First-principles data

MgPb3SnTe5 [R3m] by mBEEF -> calculated E_g (direct) 0.725 eV
rhombohedral Ba2SSe [R-3m], fixed Pb2SSe cell by hybrid DFT (HSE06) -> calculated E_g (direct) 2.513 eV
rhombohedral SnCdPb3S5 [R3m], ε_[0001] = -1%, uniaxial by MS-B86bl -> calculated E_g (direct) 0.487 eV
tetragonal AlBAs2 [P-4m2] by hybrid DFT (HSE06) -> calculated E_g (direct) 1.468 eV
triclinic OsSi4P4 [P1], ε_[010] = +1.5%, uniaxial by HISS -> calculated E_g (direct) 2.944 eV
trigonal Zr3S2Se4 [P-3m1] by PBE0 -> calculated E_g (direct) 2.359 eV
tetragonal Zn4O3S [I-42m], at 4 GPa by DD-r2SCANH -> calculated E_g (direct) 3.056 eV
monoclinic Zr2S3Te [Pm] by HSEsol -> calculated E_g (direct) 0.576 eV